Calculated properties

CoSe2 (cobalt diselenide) [C2/m, no. 12]
functional: DFT-r2SCAN
log-log slope of magnetic moment versus volume: 6.07
bulk modulus: 95.3 GPa

FeSbTe [P21/c, no. 14]
functional: DFT-r2SCAN
log-log slope of magnetic moment versus volume: 4.29
bulk modulus: 66.5 GPa

Y3AlO [Cmcm]
functional: DFT-r2SCAN
log-log slope of magnetic moment versus volume: 0.96
bulk modulus: 81.1 GPa

Y2Co17 [R-3m, no. 166]
functional: DFT-r2SCAN
log-log slope of magnetic moment versus volume: 0.63
bulk modulus: 157 GPa

Ti2VGe2 [P4/mbm]
functional: DFT-r2SCAN
log-log slope of magnetic moment versus volume: 5.16
bulk modulus: 138 GPa

V4GaPN2 [P-6m2]
functional: DFT-r2SCAN
log-log slope of magnetic moment versus volume: 10.2
bulk modulus: 182 GPa

FeNi8 [I4/mmm, no. 139]
functional: DFT-r2SCAN
log-log slope of magnetic moment versus volume: 0.43
bulk modulus: 221 GPa

CuRh2O4 [I41/amd]
functional: DFT-r2SCAN
log-log slope of magnetic moment versus volume: -0.01
bulk modulus: 163 GPa